Simulation summary

r2SCAN+SOC predicts that WMo₂ (Cmme) has an atomic volume of 16 Å³/atom.